DFT results

At the r2SCAN+rVV10 level, monoclinic (P21/c) Hf0.5Zr0.5O2 with Ga on 9.38% of the cation sites and P on 9.38% of the cation sites (stress-free, one quasi-random Hf13Zr13Ga3P3O64 cell) shows a monoclinic angle of 101.0 deg and a volume per cation of 34.61 Å^3.
According to r2SCAN+rVV10, monoclinic (P21/c) ZrO2 with Zn on 6.25% of the cation sites and Mo on 6.25% of the cation sites (stress-free, one quasi-random Zr28Zn2Mo2O64 cell) has a monoclinic angle of 98.9 deg and a volume per cation of 34.63 Å^3.
At the r2SCAN+rVV10 level, m-phase Hf0.5Zr0.5O2 (P21/c), Sr dopant at 3.12% of cation sites, O vacancies at 1.56% (charge-compensating) and 1.56% (uncompensated) of O sites (relaxed lattice parameters and positions (zero stress), one Zr16Hf15SrO62 SQS, no configurational averaging) shows a monoclinic angle of 98.9 deg and a volume per cation of 34.75 Å^3.